CsK₂CrF₆ (#14); r2SCAN+U shifted to the HSE06 gap; refractive index at long wavelengths: 1.45; electronic permittivity: 2.12; refractive index at 589 nm: 1.46; birefringence at long wavelengths: 0.006; birefringence at 589 nm: 0.006; Abbe number: 82
LuYO₂(O₂) (#8); r2SCAN shifted to the HSE06 gap; refractive index at long wavelengths: 1.91; electronic permittivity: 3.66; refractive index at 589 nm: 1.94; birefringence at long wavelengths: 0.141; birefringence at 589 nm: 0.150; Abbe number: 52
CsSb₂ (#12); r2SCAN+rVV10 shifted to the HSE06 gap; refractive index at long wavelengths: 2.90; electronic permittivity: 8.39; refractive index at 589 nm: 3.86; birefringence at long wavelengths: 0.590; birefringence at 589 nm: 1.287; onset of direct absorption at 1 per μm: 1.63 eV
kyanite (Al2SiO5) (P-1); r2SCAN shifted to the HSE06 gap; refractive index at long wavelengths: 1.67; electronic permittivity: 2.80; refractive index at 589 nm: 1.68; birefringence at long wavelengths: 0.016; birefringence at 589 nm: 0.017; Abbe number: 94 [experimental value: refractive index 1.722 (kyanite, triclinic, at 589 nm, single value for biaxial crystal), size of the birefringence 0.016 (kyanite, single crystal, at 589 nm)]
K₃Os(SO₂)(CN)₄·H₂O (#2); r2SCAN+rVV10 shifted to the HSE06 gap; refractive index at long wavelengths: 1.82; electronic permittivity: 3.30; refractive index at 589 nm: 1.87; birefringence at long wavelengths: 0.097; birefringence at 589 nm: 0.122; Abbe number: 21
CdAlRhS4 (P4122); r2SCAN shifted to the HSE06 gap; refractive index at long wavelengths: 2.73; electronic permittivity: 7.45; refractive index at 589 nm: 2.96; birefringence at long wavelengths: 0.034; birefringence at 589 nm: 0.054; Abbe number: 8.5
Cs2KGdCl6 (Fm-3m); r2SCAN+rVV10 shifted to the HSE06 gap; refractive index at long wavelengths: 1.59; electronic permittivity: 2.53; refractive index at 589 nm: 1.61; Abbe number: 55; onset of direct absorption at 1 per μm: 6.54 eV; calculated onset above band gap: 0.07 eV
Cs2TlYbF6 (Fm-3m); r2SCAN shifted to the HSE06 gap; refractive index at long wavelengths: 1.51; electronic permittivity: 2.28; refractive index at 589 nm: 1.52; Abbe number: 71; onset of direct absorption at 1 per μm: 4.66 eV; calculated onset above band gap: 0.05 eV
SrLa₃Ni₂O₈ (#38); r2SCAN+U shifted to the HSE06 gap; refractive index at long wavelengths: 2.57; electronic permittivity: 6.59; refractive index at 589 nm: 1.93; birefringence at long wavelengths: 0.582; birefringence at 589 nm: 0.414; onset of direct absorption at 1 per μm: 1.57 eV
Ra₂PuTiO₆ (#225); r2SCAN shifted to the HSE06 gap; refractive index at long wavelengths: 2.13; electronic permittivity: 4.55; refractive index at 589 nm: 2.19; Abbe number: 26; onset of direct absorption at 1 per μm: 3.61 eV; calculated onset above band gap: 0.17 eV
CsTlB₂Cl₈ (#148); r2SCAN shifted to the HSE06 gap + spin-orbit coupling; refractive index at long wavelengths: 1.74; electronic permittivity: 3.01; refractive index at 589 nm: 1.76; birefringence at long wavelengths: 0.008; birefringence at 589 nm: 0.009; Abbe number: 39
LaCe₃O₄Br₄ (#38); r2SCAN+rVV10 shifted to the HSE06 gap; refractive index at long wavelengths: 1.96; electronic permittivity: 3.83; refractive index at 589 nm: 1.99; birefringence at long wavelengths: 0.040; birefringence at 589 nm: 0.042; Abbe number: 46
Zn₂PaNpO₈ (#12); r2SCAN shifted to the HSE06 gap; refractive index at long wavelengths: 2.22; electronic permittivity: 4.93; refractive index at 589 nm: 2.33; birefringence at long wavelengths: 0.254; birefringence at 589 nm: 0.313; onset of direct absorption at 1 per μm: 2.61 eV
Ca₂MgF₆ (#136); r2SCAN shifted to the HSE06 gap; refractive index at long wavelengths: 1.40; electronic permittivity: 1.97; refractive index at 589 nm: 1.41; birefringence at long wavelengths: 0.021; birefringence at 589 nm: 0.021; Abbe number: 110
C₉H₉NO₂S (#2); r2SCAN+rVV10 shifted to the HSE06 gap; refractive index at long wavelengths: 1.73; electronic permittivity: 3.00; refractive index at 589 nm: 1.77; birefringence at long wavelengths: 0.311; birefringence at 589 nm: 0.342; Abbe number: 29
La₃Ti₃O₈Se₂ (#11); r2SCAN+U shifted to the HSE06 gap; refractive index at long wavelengths: 2.34; electronic permittivity: 5.46; refractive index at 589 nm: 2.63; birefringence at long wavelengths: 0.201; birefringence at 589 nm: 0.625; onset of direct absorption at 1 per μm: 1.86 eV
MTT-type zeolite SiO₂ (#59); r2SCAN shifted to the HSE06 gap; refractive index at long wavelengths: 1.38; electronic permittivity: 1.91; refractive index at 589 nm: 1.39; birefringence at long wavelengths: 0.001; birefringence at 589 nm: 0.001; Abbe number: 87 [experimental value: SiO2 (amorphous): electronic permittivity 2.15 (high-frequency dielectric constant); SiO2 (quartz (amethyst), P3121): size of the birefringence 0.009 (single crystal); SiO2 (quartz, P3121): refractive index 1.544 (optical frequencies)]
Sr₄ScMoO₈ (#10); r2SCAN+U shifted to the HSE06 gap; refractive index at long wavelengths: 2.10; electronic permittivity: 4.39; refractive index at 589 nm: 2.15; birefringence at long wavelengths: 0.026; birefringence at 589 nm: 0.039; onset of direct absorption at 1 per μm: 2.98 eV
U₂S₃I₂ (#12); r2SCAN+rVV10 shifted to the HSE06 gap; refractive index at long wavelengths: 3.05; electronic permittivity: 9.30; refractive index at 589 nm: 3.03; birefringence at long wavelengths: 0.528; birefringence at 589 nm: 0.618; onset of direct absorption at 1 per μm: 1.47 eV
Tl3Pb2US6 (C2/m); r2SCAN+rVV10 shifted to the HSE06 gap; refractive index at long wavelengths: 2.83; electronic permittivity: 8.01; refractive index at 589 nm: 3.10; birefringence at long wavelengths: 0.042; birefringence at 589 nm: 0.070; onset of direct absorption at 1 per μm: 2.74 eV
BaCuCrTe3 (P21/m); r2SCAN+rVV10 shifted to the HSE06 gap; refractive index at long wavelengths: 3.29; electronic permittivity: 10.8; refractive index at 589 nm: 3.64; birefringence at long wavelengths: 0.396; birefringence at 589 nm: 0.626; onset of direct absorption at 1 per μm: 0.78 eV
C₃H₁₂BiCl₃N₆S₃ (#9); r2SCAN shifted to the HSE06 gap + spin-orbit coupling; refractive index at long wavelengths: 1.96; electronic permittivity: 3.84; refractive index at 589 nm: 2.06; birefringence at long wavelengths: 0.072; birefringence at 589 nm: 0.089; Abbe number: 11
AgBiTeSe (#186); r2SCAN+rVV10 shifted to the HSE06 gap; refractive index at long wavelengths: 4.07; electronic permittivity: 16.5; refractive index at 589 nm: 4.99; birefringence at long wavelengths: 0.634; birefringence at 589 nm: 0.600; onset of direct absorption at 1 per μm: 1.31 eV
C₁₂H₁₀Br₂CdN₄S₂ (#15); r2SCAN+rVV10 shifted to the HSE06 gap; refractive index at long wavelengths: 1.96; electronic permittivity: 3.83; refractive index at 589 nm: 2.08; birefringence at long wavelengths: 0.354; birefringence at 589 nm: 0.440; onset of direct absorption at 1 per μm: 2.24 eV